First-principles data

With CCSD(T)//ωB97X-D3(BJ), we obtain for dissociative electron ionisation of an isolated TaHCl3 molecule giving neutral TaHCl2, Cl⁺ and 2 outgoing electrons (remark: not checked against measurements) a thermodynamic energy threshold E_thr at 0 K of 17.43 eV.
Calculations on V2Nb4Si5 [Ibam] (crystal structure from r2SCAN, cell edges c, a, b in order of increasing length) with LAK yield a specific Sharvin conductance, (111) plane of 0.420 ×10¹⁵ S/m².
With scalar-relativistic r2SCAN, we obtain for an isolated system of one neutral technetium atom and one neutral lead atom (lowest-lying state found, unrestricted orbitals) a total spin squared ⟨S²⟩ at an interatomic distance of 0.4 Å of 3.76, a total spin squared ⟨S²⟩ at an interatomic distance of 0.45 Å of 3.76, a total spin squared ⟨S²⟩ at an interatomic distance of 0.5 Å of 0.75, a total spin squared ⟨S²⟩ at an interatomic distance of 0.6 Å of 0.75, a total spin squared ⟨S²⟩ at an interatomic distance of 0.7 Å of 0.75 and a total spin squared ⟨S²⟩ at an interatomic distance of 0.8 Å of 0.76.
Calculations on the gas-phase ion-pair formation e⁻ + GeN → Ge⁻ + N⁺ + e⁻ (parent molecule: germanium mononitride) with CCSD(T)//ωB97X-D3(BJ) (remark: not checked against measurements) yield a thermodynamic energy threshold E_thr at 0 K of 16.66 eV.
Calculations on a 5-layer stack of WS2 in AbA CaC BcB CaC AcA stacking (stacking order: bottom → top, anions: uppercase) with optB86b-vdW (remark: not checked against measurements) yield an in-plane lattice constant held at the single-layer value of 3.168 angstrom, an interlayer binding energy Eb per interface of 25.18 meV Å⁻², a potential step ΔV (upper minus lower vacuum) of 57.5 mV and an out-of-plane dipole moment per unit area P_2D (positive upward) of 0.509 pC/m.
With harmonic transition-state theory on RPBE//rev-vdW-DF2, we obtain for the MoF6* + B* → MoF5* + BF* step on the (321) surface of Mo (remark: only an estimate, as no saddle converged; a reactant or product has no intact minimum) a log10 kb (s⁻¹ per site, unit coverages) at 300 °C of -14.7.
Calculations on an O vacancy holding one H in amorphous In-Ga-Zn oxide (In:Ga:Zn = 4:1:1) (charge +1, with H bonded to In at 1.95 Å, In at 1.96 Å, and 2.60 Å from the nearest O) with r²SCAN (remark: a learned potential made the glass; this method's wavenumbers just missed their lab check) yield an ω_max of H (harmonic) of 1224 cm-1 and a Bader net charge on hydrogen of -0.47 e.
With collision theory for hard spheres 5 Å across, we obtain for the gas-phase insertion WO2Cl2 + SiCl2 → WO2(SiCl3)Cl (remark: not checked against measurements; no saddle was found, and the real rate may be far lower; may be far slower at low pressure) an upper bound on log10(k∞/cm³ molecule⁻¹ s⁻¹) at 100 °C of -9.6, an upper bound on log10(k∞/cm³ molecule⁻¹ s⁻¹) at 200 °C of -9.5, an upper bound on log10(k∞/cm³ molecule⁻¹ s⁻¹) at 300 °C of -9.5 and an upper bound on log10(k∞/cm³ molecule⁻¹ s⁻¹) at 400 °C of -9.5.
With HSE06 on r2SCAN+rVV10 geometries, we obtain for Zn-Hf codoped zincblende AlN with 16.7% and 16.7% of the cations replaced, respectively (cell and ions relaxed to zero stress, single Al32Zn8Hf8N48 SQS cell) (remark: not checked against measurements) an energy relative to the wurtzite phase of 39.5 meV per formula unit.
With transition-state theory on HSE06-D3(BJ)//r2SCAN+rVV10, we obtain for H2 adsorbed on methylated a-SiO2 (SiOCH model, 2.8 Si-CH3/nm², 1.4 OH/nm²) after the reaction O-H* + MoO2Br2 → O-MoO2Br* + HBr (slab cell with a surface area of 1.45 nm²) (remark: not checked against measurements; one patch of a glass that a learned potential made; the slab may have a lower form) a log10[k_des,mol (s⁻¹)] at 150 °C of 12.4, a log10[k_des,mol (s⁻¹)] at 250 °C of 12.4, a log10[k_des,mol (s⁻¹)] at 350 °C of 12.4 and a log10[k_des,mol (s⁻¹)] at 450 °C of 12.3.
Calculations on a Ga atom (bonded to 4 O; to 5 O without the defect; 3.35 Å from the defect) at an O vacancy holding one H (charge -1; as H on metal; the missing O was bonded to 1 In, 1 Ga and 2 Zn; nearest metals Ga at 1.5 Å, In at 1.9 Å, Zn at 2.2 Å, In at 3.0 Å and In at 3.6 Å) in amorphous indium gallium zinc oxide with an atomic ratio of In:Ga:Zn = 2:1:2 with r²SCAN (remark: not checked against measurements; a learned potential made the glass; metals trap two of the electrons, and in HSE06 such forms are almost never as stable as charge +1; without the cell's charged background, about 0.2 eV higher per unit of positive charge; with the core hole its sign may differ) yield an initial-state Ga 1s core-level binding energy shift relative to the Ga average in the defect-free film of 0.35 eV and an initial-state Ga 1s core-level binding energy shift relative to the same atom in the defect-free structure of 0.09 eV.
With r²SCAN, we obtain for an O atom (bonded to 3 Ga; 2.90 Å from the defect) at an O vacancy (charge +2; the missing O was bonded to 2 Ga and 1 Zn; nearest metals Zn at 2.1 Å, Ga at 2.7 Å, Ga at 2.9 Å, Ga at 3.3 Å and Ga at 3.3 Å) in amorphous indium gallium zinc oxide with an atomic ratio of In:Ga:Zn = 1:2:1 (remark: not checked against measurements; a learned potential made the glass; includes a lasting rearrangement of the glass; without the cell's charged background, about 0.2 eV higher per unit of positive charge; with the core hole its sign may differ) an initial-state O 1s core-level binding energy shift relative to the O average in the defect-free film of 0.20 eV and an initial-state O 1s core-level binding energy shift relative to the same atom in the defect-free structure of -0.07 eV.
With r2SCAN+rVV10, we obtain for a surface W atom (bonded to 10 W, and to O and N of the adsorbate; 0.1 Å above the adsorbate-free surface's top heavy atom) beside reacted N2O (split into N2 (on W) and O (on W)) on clean W(110) (coverage = 0.88/nm2) (remark: other products may be lower) a shortest W–W bond length of 2.71 angstrom, a longest W–W bond length of 3.21 angstrom, a r(W_surf–O_ads) of 2.07 angstrom and a r(W_surf–N_ads) of 2.09 angstrom.
With r²SCAN, we obtain for an O atom (bonded to 2 In and 2 Ga; 3.03 Å from the defect) at interstitial H (charge +1; as a hydroxyl; nearest metals In at 2.7 Å, In at 2.8 Å, In at 2.9 Å, In at 2.9 Å and In at 3.0 Å) in amorphous indium gallium zinc oxide with an atomic ratio of In:Ga:Zn = 2:3:1 (remark: such values missed their lab check; a learned potential made the glass) a ¹⁷O C_Q of 4.17 MHz and an electric-field-gradient (EFG) asymmetry η of 0.69.
With r²SCAN, we obtain for an In atom (bonded to 5 O; 3.71 Å from the defect) at an O vacancy holding two H (charge +2; as one H on metal and a hydroxyl; the missing O was bonded to 4 In; nearest metals In at 2.3 Å, In at 2.3 Å, In at 2.3 Å, In at 2.6 Å and Ga at 3.6 Å) in reduced-density amorphous InGaZnO4 (ρ = 5.53 g cm⁻³) (remark: such values missed their lab check, which had only other elements; a learned potential made the glass) a C_Q (e²qQ/h) of ¹¹⁵In of 225 MHz and an electric-field-gradient (EFG) asymmetry η of 0.51.
Calculations on N replacing C next to the Si vacancy in 4H-silicon carbide (4H polytype, charge 0, spin 3/2, on the hexagonal site of C and the quasi-cubic site of Si, about Cs symmetry, nucleus: Si with 4 C at 1.85 to 1.89 Å, 1.85 Å from the atom with the most spin, mean of 4 alike) with HSE (remark: a state with opposed spins is lower; not HSE06's ground state; the isotropic part lacks core polarization) yield a Fermi-contact hyperfine coupling a for silicon-29 of 10.9 MHz and an anisotropic part b of the silicon-29 hyperfine interaction (where A∥ = a + 2b) of 0.26 MHz.
Calculations on Si-Si bond cleavage in SiH(SiH3)2-SiH3 (a cluster model of silicon) by HF in aqueous solution (adduct-free direct pathway, 1 M etchant, 3 added explicit waters) with ωB97M-V/SMD//B3LYP-D4 (remark: this method missed its lab check) yield an electronic complexation energy (reactant complex minus separated reactants) of -18.6 kJ mol⁻¹, an electronic energy of the transition state relative to the separated reactants (Si-F forms, Si-Si breaks and 3 H transfers) of 80.9 kJ/mol and a product complex (PC) electronic energy relative to infinitely separated reactants of -80.4 kJ mol⁻¹.
With GGA-PBEsol, we obtain for a single Ru adatom on the Ta_0.75Si_0.25 top layer of Ta(110) (remark: not checked against measurements; the added element's arrangement is assumed) a surface migration energy by the hopping mechanism, easiest direction of 1.524 eV and a surface exchange barrier of 0.671 eV.
Calculations on the B2H6 adsorption complex on OH-covered amorphous Al2O3, with 7.2 OH groups/nm² (associative (non-dissociative) adsorption at 0.90 nm⁻²) with HSE06-D3//r2SCAN+rVV10 (remark: not checked against measurements; one small patch, and a learned potential made the glass; the surface is metastable, as it has a lower form; at best metastable, as a reacted form is lower in r2SCAN+rVV10) yield an adsorption energy E_ads (negative = exothermic) of -0.53 eV.
With r2SCAN-D4/SMD//B3LYP-D4, we obtain for the aqueous oxidation of the Si-Si bond of SiF-Si under the dimer of a nine-atom cage cut from Si(100) and capped with H (a cluster model of silicon) by HO2⁻ (3 further explicit waters, etchant at 1 mol/L, multistep oxidation) (remark: this method missed its lab check) a reactant-complex free energy at 25 °C, referenced to the free reactants of 20.9 kJ mol⁻¹, a ΔG of TS1 for Si-O bond formation at 25 °C with respect to the separate reactants of 23.9 kJ mol⁻¹, a ΔGIM relative to the sum of the isolated reactants (adduct intermediate, T = 25 °C) of -29.5 kJ mol⁻¹, a free energy of the second transition state (formation of the Si-O bond with cleavage of the Si-Si and O-O bonds) with respect to the isolated reactants at 25 °C of -38.6 kJ mol⁻¹ and a G_rel of the product complex (25 °C, reference: infinitely separated reactants) of -524.0 kJ mol⁻¹.
With r2SCAN-D4//ωB97X-D3(BJ), we obtain for the gas-phase dissociative ionization e⁻ + Si(CH2Ph)(OMe)3 → Si(CH2Ph)(OMe)2⁺ + OCH3 + 2 e⁻ (remark: not checked against measurements) a thermodynamic energy threshold E_thr at 0 K of 10.81 eV.
Calculations on gaseous [HfF4]2 with PBE0-D3(BJ) yield a closest Hf-F separation between the central atom and its ligands of 1.884 angstrom, a maximum centre–ligand Hf–F bond distance of 2.187 angstrom, a q_IAO of the central Hf of 1.96 e, a q(Hf) of the central atom from Bader analysis of 2.85 e and an internuclear distance between the central atoms of 3.513 angstrom.
Calculations on polar orthorhombic (Pca21) Hf0.5Zr0.5O2 with Mn on 6.25% of the cation sites and compensating vacancies on 3.12% of the O sites (fully relaxed, one Hf15Zr15Mn2O62 special quasirandom structure (SQS), single-domain, x_1 along the long axis and x_3 along P, with P referenced to fluorite) with r2SCAN+rVV10 (remark: not checked against measurements) yield an e33 piezoelectric coefficient of -1.19 C/m², an e31 piezoelectric coefficient of -1.21 C/m², an e32 piezoelectric coefficient of -1.52 C/m², an e15 piezoelectric coefficient of -0.16 C/m² and an e24 piezoelectric coefficient of 0.60 C/m².
With ωB97M-V//ωB97X-D3(BJ), we obtain for the gas-phase ion-pair formation e⁻ + InMe2(O2CH) → InMe(O2CH)⁺ + CH3⁻ + e⁻ (remark: not checked against measurements) a thermodynamic energy threshold E_thr at 0 K of 9.50 eV.